Computed values

| crystal | symmetry | system | theory | remark | result |
|---|---|---|---|---|---|
| NaNiO2 (sodium nickel dioxide) | No. 63 | spins antiparallel between neighbouring (110) planes | PBEsol | doubtful: the average over energy may be far from the value at the Fermi level itself, and can even change the other way | DOS within ~0.4 eV of EF 0.374 states/eV per atom |
| CoAu2Ag | No. 12 | - | PBEsol | - | magnetization M 0.4 μ_B/atom |
| BeHg2SiC2 | No. 187 | - | rev-vdW-DF2 | - | ΔHf 0.6 eV atom⁻¹ |
| KVOSe | No. 25 | - | SevenNet-0 (machine-learned potential) | doubtful: it relaxed to a cell whose proportions differ from the given one's by over 8% | mean atomic volume 24 Å3/atom |
| hcp elemental lead | No. 194 | - | PBEsol | doubtful | mean magnitude of the group velocity on the Fermi surface 10.47 10⁵ m/s |
| AlFe2Si | Fm-3m | - | LDA | - | mean atomic volume 10 Å3/atom |
| 4H-germanium | No. 194 | - | r²SCAN | - | computed energy gap 0.3 eV |
| GdPt4P6 | C2/c | - | PBE+U | - | lattice constant a 8.201 Å; lattice parameter b 8.112 Å; c-axis length 11.51 Å; lattice parameter β (conventional cell) 90.70 degrees |